Calculated properties

Within HSE06, orthorhombic Ba₄I₅Sb (Cmmm) is found to have a calculated electronic band gap of 1.56 eV.
Within r2SCAN, orthorhombic AgS₃Ta (Pmn2₁) is found to have a ΔE_f of -0.76 eV/atom.
orthorhombic Al₂FO₅Ta (Pmn2₁) was studied in HSE06, where its calculated E_g^dir equals 4.89 eV.
Within r2SCAN+rVV10, cubic Ag₃CaPS (F4̄3m) is found to have an atomic volume of 19.8 Å³ per atom.
Within r2SCAN+U, monoclinic CrGeO₅Y (C2/c) is found to have a density of 5.20 g/cm³.
Within r2SCAN, δ-LiO₅V₂ is found to have a density of 3.16 g/cm³, a signed distance to the hull of all other phases (positive above) of 37 meV per atom and an E_coh per atom of 5.70 eV/atom.
Within PBE, orthorhombic AgF₇Ir (Imma) is found to have a ΔE_f of -1.40 eV/atom.
tetragonal AlO₆ReRu (P4₂nm) was studied in r2SCAN, where its density equals 7.61 g/cm³, its signed distance to the hull of all other phases (positive above) equals 26 meV per atom and its E_coh per atom equals 5.81 eV/atom.
Within r2SCAN+rVV10, monoclinic LiOH·H₂O (Cm) is found to have a ΔE_f of -1.34 eV/atom. In experiments on LiOH(H2O) (C2/m), the formation enthalpy is -1.365 eV/atom (298 K).
tetragonal Mo₂O₆V (P4₂/mnm) was studied in r2SCAN, where its ΔE_f equals -2.27 eV/atom.
Pt8Sb6Te2Cl3 (P-3m1) was studied in r2SCAN, where its calculated electronic band gap equals 0.00 eV.
Within PBE, ZrNb3B5 (Cmcm) is found to have a density of 7.07 g/cm³, a signed distance to the hull of all other phases (positive above) of 17 meV per atom, an E_coh per atom of 7.35 eV/atom and an electronic DOS g(E_F) of 0.19 per eV per atom.
tetragonal Cd₃Pd₂Y₁₂ (I4/mmm) was studied in r2SCAN, where its largest site-resolved magnetic moment equals 0.09 Bohr magnetons, its volume magnetization μ_0M equals 0.04 T, its spin polarization ratio at the Fermi energy (absolute value) equals 12 % and its FM stabilisation energy against the most favourable competing order equals 8 meV per magnetic atom.
Within r2SCAN+U, tetragonal F₆FeMg (P4₂nm) is found to have an atomic volume of 12.2 Å³ per atom.
thortveitite-type manganese pyrophosphate was studied in r2SCAN+U, where its largest site-resolved magnetic moment equals 4.26 Bohr magnetons, its volume magnetization μ_0M equals 0.00 T and its FM stabilisation energy against the most favourable competing order equals -3 meV per magnetic atom.
Co6ZnGa (Fm-3m) was studied in r2SCAN, where its atomic volume equals 11.5 Å³ per atom.
tetragonal Mn₂PtRu (I4/mmm) was studied in r2SCAN, where its largest site-resolved magnetic moment equals 3.57 Bohr magnetons, its volume magnetization μ_0M equals 0.00 T, its spin polarization ratio at the Fermi energy (absolute value) equals 0.0 % and its FM stabilisation energy against the most favourable competing order equals -68.2 meV per magnetic atom.
orthorhombic bismuth telluroiodide (Pnma) was studied in HSE06, where its calculated electronic band gap equals 1.74 eV. Measurements on BiTeI (P3m1) find an optical gap of 0.39 eV (295 K, absorption).
Within r2SCAN, tetragonal BC₂Sc₂ (I4/mmm) is found to have an atomic volume of 11.9 Å³ per atom.
Within r2SCAN+U, RbNaCoO3 (P21/m) is found to have a total magnetic moment per atom of 0.00 μB/atom.
orthorhombic Ga₂Mn₂O₁₁Sr₄ (Cmmm) was studied in r2SCAN, where its density equals 5.69 g/cm³, its signed distance to the hull of all other phases (positive above) equals 100 meV per atom and its E_coh per atom equals 5.18 eV/atom.
tetragonal Nb₈Ti₅ (I4/m) was studied in PBEsol, where its ΔE_f equals 0.04 eV/atom.
tetragonal LaSiZn (I4₁md) was studied in r2SCAN, where its largest site-resolved magnetic moment equals 0.08 Bohr magnetons, its volume magnetization μ_0M equals 0.05 T and its spin polarization ratio at the Fermi energy (absolute value) equals 37 %.
rhombohedral LiMgP (R3̄m) was studied in LAK, where its atomic volume equals 18.0 Å³ per atom.